{"compound": "GaN", "system": "Sn–In complex (Sn_Ga–In_Ga), charge +1, atom: Sn with 4 N at 2.04 to 2.05 Å, part of the defect", "method": "r²SCAN ΔSCF", "remark": "such values missed their lab check, which had only other elements", "core-level Sn 3d binding-energy shift (relative to Sn on Ga's site at charge +1) [eV]": -0.04, "initial-state part of the Sn 3d shift (relative to Sn on Ga's site at charge +1) [eV]": -0.05, "final-state (screening) part of the Sn 3d shift (relative to Sn on Ga's site at charge +1) [eV]": 0.01}